With DFT-r2SCAN, we obtain for CdZn₂Se₃ [P6₃mc] a volume per atom of 24.7 Å³ per atom. With DFT-PBEsol, we obtain for Ca₃Zn₂O₅ [R3̄m] a volume per atom of 11.8 Å³ per atom. With DFT-PBE, we obtain for Li₂HgI₄ [I4̄] a volume per atom of 38.7 Å³ per atom. With DFT-PBEsol, we obtain for chalcopyrite BeGeP₂ (uniaxial strain ∥ [001]: -1.5%) a volume per atom of 17.3 Å³ per atom.